Computed values

[r2SCAN] indium(III) phosphide, P_In-Sn_In, charge +1, Cs symmetry, local vibrational mode: the 5th highest of 11, mostly of atoms other than the defect's P, in a phonon gap (remark: its lab check passed, but had no case like this): ν_harm = 278 cm⁻¹
[PBEsol] cobalt metal (P63/mmc), step edge parallel to [-12-10] between (10-10) terraces, (30-31) vicinal slab, no reconstruction, step height 1 layer, terrace width 11.9 Å, short first interlayer spacing on the terrace, lowest-energy step-edge termination (PBEsol), minimum coordination number 8 at Co: decrease in step formation energy per step period upon structural relaxation = 10 meV, additional missing neighbours per period along the step compared with the terraces (within 2.92 Å) = 1, unit cell length along the step edge = 2.45 Å, h_step = 2.13 Å
[r2SCAN+rVV10] Y/Nb co-substituted Pca2₁ HfO2 (Y on 6.25% of cation sites, Nb on 6.25% of cation sites), 0% biaxially strained (001) film, disorder represented by a single Hf28Y2Nb2O64 SQS, concerted polarization flip, polar and spacer layers exchanging roles (remark: not checked against measurements): energy barrier for polarization reversal = 66.1 meV per formula unit, E_reversed − E_initial (dopants fixed in place) = -1.5 meV per formula unit, half of the polarisation reversal 2P_s along the c-axis = 53.7 μC cm⁻²
[RPBE on r2SCAN+rVV10 geometries] a shorted capacitor of polar (Pca21) HfO2 (001) between N-ended HfN(111) electrodes, 8 cation planes thick, rock-salt HfN strained to fit the film, abrupt single-domain model, polarization counted from cubic fluorite (remark: the same calculation in r2SCAN+rVV10 missed its lab check; the electrode is strained by up to 5.8%; an electrode reconstructed; includes any change in the interface's bonding): change in electron Schottky barrier height on polarization reversal (P away from minus toward the electrode) = -0.30 eV
[rev-vdW-DF2 on r2SCAN+rVV10 geometries] one N2 molecule on free-standing monolayer h-BN with a ten-atom, two-ring pore whose 8 edge atoms are each terminated by one H, the two faces of the relaxed defect are inequivalent, one labelled upper (remark: r2SCAN+rVV10 missed its lab check on the few such cases measured): adsorption energy (in its physisorption well on the upper side on the way in, negative if bound) = -0.110 eV
[HSE06-D3(BJ)//r2SCAN+rVV10] fluorinated monoclinic ZrO2(-111), with 18.0 F per nm², ligand transfer F* + HBr → Br* + HF, which hands Br to a top Zr atom (originally bonded to 5 F and 3 O), 1.33 nm² cell (remark: not checked against measurements; the starting site has a lower form; the surface is metastable, as it has a lower form): energy of the most stable bound state found, relative to the separated reactants = -0.60 eV
[r2SCAN] yttrium at the (10-11)[1-210] symmetric tilt grain boundary in hcp ruthenium, 0.66 nm² per solute atom (remark: not checked against measurements): surface binding energy of the solute relative to a substitutional site in bulk Ru, negative for binding, at the most stable site on either fracture surface = -3.63 eV
[PBEsol] 2H-WS2 (P63/mmc), N on S's site next to Nb on W's site, 2H polytype, at the measured lattice, charge 0, Cs symmetry: average distance between the defect N atom and 2 neighboring W atoms = 1.986 Å
[rev-vdW-DF2] hydroxylated α-Al2O3(0001) (15.3 bridging OH/nm²), ordered monolayer of the aminosilane C10H12F5NSi (O-H* + R-SiMe2(NMe2) → O-SiMe2R* + HNMe2, R = pentafluorophenyl), 2-molecule cell, 3.41 molecules/nm² (remark: not checked against measurements; includes a rearrangement of the surface): per-molecule reaction energy ΔEr (from the uncoated surface and gaseous reactant, ΔEr < 0 favorable) = 1.12 eV, area-normalized reaction energy with respect to the uncoated substrate and the vapor (negative values favorable) = 3.8 eV/nm²
[r2SCAN+rVV10] a free-standing (011) film of 8 cation layers cut from polar orthorhombic (Pca21) HfO2, polar axis c, 1×2 cell, with 1 × (OH⁻ added on the positive face and H⁺ added on the negative face) per 74 Å² cell (remark: not checked against measurements; includes the effect of the field from its faces' net charge; the bare film is only metastable): reaction energy relative to the bare film per pair of charges added to the surfaces, with uptake of H2O (negative if favorable) = -3.480 eV
[PBEsol on HSE06 geometries] zinc-blende SiGe, Mn_Si defect, an ordered alloy, charge -1, spin 2, about Cs symmetry, nucleus: Ge with 3 Si at 2.36 to 2.40 Å and 1 Mn at 2.47 Å, 2.47 Å from the atom with the most spin, mean of 2 alike (remark: may be spin-contaminated): Voronoi spin population of the atom = 0.008 electrons
[r2SCAN+rVV10] amorphous Si3N4 with 4.3 NH2 and 4.3 NH per nm², etch step (*N)3Si(NH2) + HCl(g) → (*N)3SiCl + NH3(g) (HCl replacing NH2), at the Si that starts bonded to N at 1.72, N at 1.75, N at 1.77 and N at 1.77 Å, whose 1.72 Å bond breaks, 1.16 nm² cell (remark: this method missed its lab check on barriers; a higher saddle may lie on the way; its edge-sharing tetrahedra may be unusually reactive; one patch of a glass that a learned potential made; one site of one small amorphous model; the saddle covers only a later part of the step; the surface is metastable, as it has a lower form): E(TS) − E(adsorbed reactants) = 1.81 eV, transition-state energy relative to the separated reactants = 0.45 eV